Calculated properties

With r²SCAN + T-matrix and Boltzmann transport, we obtain for the point defect Ge_Sb in gallium antimonide (GaSb) (1×10²⁰ cm⁻³ of defects in the -1 charge state, neglecting phonon-carrier scattering) (remark: this method missed its lab check on dopants that give free carriers; the defect's scattering is probably a little low) a mean phonon-defect scattering rate from the force-constant change alone (0.5 THz) of 0.0012 ns⁻¹, a mean phonon-defect scattering rate from the force-constant change alone (1 THz) of 0.061 ns⁻¹, a mean phonon-defect scattering rate from the force-constant change alone (1.5 THz) of 2.6 ns⁻¹, a mean phonon-defect scattering rate from the force-constant change alone (2 THz) of 5.1 ns⁻¹ and a mean phonon-defect scattering rate from the force-constant change alone (3 THz) of 0.38 ns⁻¹.